Calculated properties

TaPtAl (Cmcm) by r²SCAN -> volume 15.5 Å³ per atom